Calculated properties

Q: What does an independent-particle absorption spectrum (r²SCAN+rVV10, shifted to HSE06's gap) give for AuRhS2 [R-3m, no. 166] (gap: HSE06, wavelength: 589, thickness: 500)?
A: The theoretical offset of the absorption edge above Eg is 0.73 eV, the real part of the complex refractive index at 589 nm is 3.86 and the Δn(589 nm) is 0.526.

Q: What does an independent-particle absorption spectrum (r²SCAN, shifted to HSE06's gap) give for NaCa6GdF16 [P-6m2, no. 187] (gap: HSE06, wavelength: 589, thickness: 500)?
A: The theoretical offset of the absorption edge above Eg is 0.33 eV, the real part of the complex refractive index at 589 nm is 1.51 and the Δn(589 nm) is 0.038.

Task: estimate the r²SCAN+U result for Ba2Sr2Ni8V8O31F [P1, no. 1] (gap: own, wavelength: 800, thickness: 500).
Answer: theoretical offset of the absorption edge above Eg 0.13 eV, theoretical Kane energy at the minimum direct band gap 0.01 eV, real part of the complex refractive index at 800 nm 2.30 and Δn(800 nm) 0.058

Q: What does an independent-particle absorption spectrum (r²SCAN, shifted to HSE06's gap) give for KTl3Cr2V2Cl10F2 [P1, no. 1] (gap: HSE06, wavelength: 589, thickness: 500)?
A: The theoretical offset of the absorption edge above Eg is 1.32 eV, the real part of the complex refractive index at 589 nm is 1.87 and the Δn(589 nm) is 0.081.

Task: estimate the an independent-particle absorption spectrum (r²SCAN+U, shifted to HSE06's gap) result for CoSc2O4 [Fd-3m] (gap: HSE06, wavelength: 589, thickness: 500).
Answer: theoretical offset of the absorption edge above Eg 0.17 eV, real part of the complex refractive index at 589 nm 2.01 and Δn(589 nm) 0.001

Q: What does r2SCAN give for Mg5Cd24SnSe30 [C2, no. 5] (gap: own, wavelength: 589, thickness: 500)?
A: The theoretical offset of the absorption edge above Eg is 0.29 eV, the theoretical Kane energy at the minimum direct band gap is 0.27 eV, the real part of the complex refractive index at 589 nm is 2.79 and the Δn(589 nm) is 0.021.

Q: What does r2SCAN give for Ca8PtGe15O40 [Cm, no. 8] (gap: own, wavelength: 589, thickness: 500)?
A: The theoretical offset of the absorption edge above Eg is 0.46 eV, the theoretical Kane energy at the minimum direct band gap is 0.00 eV, the real part of the complex refractive index at 589 nm is 1.95 and the Δn(589 nm) is 0.106.

Task: estimate the an independent-particle absorption spectrum (r²SCAN, shifted to HSE06's gap) result for LiSrCaMg2AlN4 [P2/m] (gap: HSE06, wavelength: 589, thickness: 500).
Answer: theoretical offset of the absorption edge above Eg 0.20 eV, real part of the complex refractive index at 589 nm 2.26 and Δn(589 nm) 0.081

Q: What does an independent-particle absorption spectrum (r²SCAN, shifted to HSE06's gap) give for Sr9Lu3ScGa2O18 [P-3c1, no. 165] (gap: HSE06, wavelength: 589, thickness: 500)?
A: The theoretical offset of the absorption edge above Eg is 0.00 eV, the real part of the complex refractive index at 589 nm is 1.94 and the Δn(589 nm) is 0.074.

Q: What does an independent-particle absorption spectrum (r²SCAN, shifted to HSE06's gap) give for Ca7Ta16TeO48 [I-42m, no. 121] (gap: HSE06, wavelength: 589, thickness: 500)?
A: The theoretical offset of the absorption edge above Eg is 1.87 eV, the real part of the complex refractive index at 589 nm is 2.27 and the Δn(589 nm) is 0.081.

Task: estimate the an independent-particle absorption spectrum (r²SCAN, shifted to HSE06's gap) result for FeGaAlSe4 [I-4, no. 82] (gap: HSE06, wavelength: 589, thickness: 500).
Answer: theoretical offset of the absorption edge above Eg 0.16 eV, real part of the complex refractive index at 589 nm 2.40 and Δn(589 nm) 0.018

Q: What does an independent-particle absorption spectrum (r²SCAN+U, shifted to HSE06's gap) give for Cs6InGaNb8W8O48 [P1] (gap: HSE06, wavelength: 589, thickness: 500)?
A: The theoretical offset of the absorption edge above Eg is 0.07 eV, the real part of the complex refractive index at 589 nm is 2.28 and the Δn(589 nm) is 0.063.